According to DFT (PBEsol), ordered Ba0.75Sr0.25O (Pm-3m) has a highest zone-center phonon frequency of the computed cell of 219.3 1/cm.
At the DFT (LDA) level, FeAlGa (Fdd2) shows a highest zone-center phonon frequency of the computed cell of 427.8 1/cm and a formation energy referenced to the Fddd phases of FeAl2 and FeGa2 of -14.16 meV/atom.
At the HSE12 level, SnZrBa2O6 (Fm-3m) shows a highest zone-center phonon frequency of the computed cell of 803.1 1/cm.
According to PET-OMat-S (machine-learned potential), PdNi2V (P4/mmm) has a highest zone-center phonon frequency of the computed cell of 261.7 1/cm and a formation energy referenced to the Pm-3m phases of VPd3 and VNi3 of 39.44 meV/atom.
According to PET-OMat-S (machine-learned potential), CuTa2Hf (P4/mmm) has a highest zone-center phonon frequency of the computed cell of 180.7 1/cm.
According to DFT (r2SCAN), MgHF (I212121) has a highest zone-center phonon frequency of the computed cell of 1835 1/cm.
According to MACE-MPA-0 (machine-learned potential), ZnNiRhAl (Imm2) has a highest zone-center phonon frequency of the computed cell of 293.7 1/cm.
According to rVV10, ordered SnS1.5Te0.25Se0.25 (P1) has a highest zone-center phonon frequency of the computed cell of 292.5 1/cm.
According to hybrid DFT (HSE06), ordered RbLiTe0.5Se0.5 (Imma) has a highest zone-center phonon frequency of the computed cell of 336.9 1/cm and a formation energy referenced to the P4/nmm phases of RbLiTe and RbLiSe of 10.73 meV/atom.
At the PET-OMat-S+D3(BJ) (machine-learned potential) level, InSeS2 (P1) shows a highest zone-center phonon frequency of the computed cell of 348.1 1/cm.
According to DFT (r2SCAN), AlTe (I4/mcm) has a highest zone-center phonon frequency of the computed cell of 343.4 1/cm.
At the DFT (r2SCAN) level, MgPb2SnS4 (P2/m) shows a highest zone-center phonon frequency of the computed cell of 248.8 1/cm.
At the r2SCAN+rVV10 level, ordered WOI3.5Br0.5 (P1) shows a highest zone-center phonon frequency of the computed cell of 815.7 1/cm and a formation energy referenced to the I4 phases of WOBr4 and WOI4 of 1.389 meV/atom.
At the DFT (PBEsol) level, HgMn3Te4 (P1) ([010] axis strained uniaxially by -3%) shows a highest zone-center phonon frequency of the computed cell of 207.4 1/cm, a maximum spin magnetic moment on a single atom of 4.171 μB, an energy relative to the unstrained structure of 3.736 meV/atom and an applied uniaxial stress (σ > 0 for tension) of -1.284 GPa.
According to DFT (PBEsol), SrGa (C2/m) has a highest zone-center phonon frequency of the computed cell of 234.3 1/cm.
According to DFT (r2SCAN), Ag2GaBTe3Se (P1) has a highest zone-center phonon frequency of the computed cell of 518.1 1/cm and a formation energy referenced to the I-4 phases of Ag2GaBSe4 and Ag2GaBTe4 of 8.745 meV/atom.
According to SevenNet-0+D3(BJ) (machine-learned potential), ordered Mg1.5Zn0.5SiO4 (Cm) has a highest zone-center phonon frequency of the computed cell of 873.9 1/cm.
According to DFT (r2SCAN), CdBa2As2 (Cmc21) has a highest zone-center phonon frequency of the computed cell of 161.8 1/cm.
At the MACE-MPA-0 (machine-learned potential) level, In2SeBrCl3 (Fmm2) shows a highest zone-center phonon frequency of the computed cell of 240.7 1/cm and a formation energy referenced to the I4/mmm phases of In2SeCl4 and In2SeBr4 of 2.601 meV/atom.
According to PET-OMat-S (machine-learned potential), Mg2Pt (Fm-3m) has a highest zone-center phonon frequency of the computed cell of 280.4 1/cm.
At the hybrid DFT (HSE06) level, PtGe2 (Fm-3m) shows a highest zone-center phonon frequency of the computed cell of 226.8 1/cm.
According to hybrid DFT (HSE06), ordered Mg0.25Cd0.25Zn0.5S0.75Se0.25 (Cm) has a highest zone-center phonon frequency of the computed cell of 340.8 1/cm and a formation energy referenced to the Cmm2 phases of Cd2Zn2S3Se and Mg2Zn2S3Se of 0.231 meV/atom.
At the DFT (r2SCAN) level, AuRbC2 (P4/mmm) shows a highest zone-center phonon frequency of the computed cell of 2026 1/cm.
According to DFT (PBEsol), half-Heusler ZnLiAs (F-43m) has a highest zone-center phonon frequency of the computed cell of 333.3 1/cm.